Calculated properties

Within HSE06 on r2SCAN geometries, the recoil ejection of SiHCl2 from the surface of (100) face of silicon, 2×1 reconstructed and covered with one hydrogen per dimer atom, after gaining 2.5 HCl units per square nanometer (center-of-mass impulse on SiHCl2 along the outward normal, with its Si atom 1.08 Å below the highest atom and 1 Si-Si bond to the substrate, cell area 1.18 nm², T = 0 K) (remark: the same calculation in r2SCAN missed its lab check on differences between elements' cohesive energies) is found to have a frozen-atom removal energy (to take neutral SiHCl2 far away with every atom frozen) of 2.87 eV.